AlAgF6 (space group R-3, rhombohedral), constrained to the RhAgF6 lattice
functional: PBEsol
remark: doubtful: a missing or small moment may come from starting with too little spin, or none
density of states within about 0.2 eV of the Fermi level: 1.211 states/eV per atom

MgIrSn2 (space group Cmcm, orthorhombic)
functional: r2SCAN
density of states within about 0.2 eV of the Fermi level: 0.258 states/eV per atom

Co7Al (space group Fm-3m, cubic)
functional: r2SCAN
density of states within about 0.2 eV of the Fermi level: 0.671 states/eV per atom
spin polarisation near the Fermi level: -61.83 %
elastic constant C11: 218.4 GPa
elastic constant C12: 180.3 GPa
elastic constant C44: 138.3 GPa
largest spin moment on one atom: 1.874 μB

Zr4AlSiC2 (space group P-6m2, hexagonal)
functional: WC
density of states within about 0.2 eV of the Fermi level: 0.379 states/eV per atom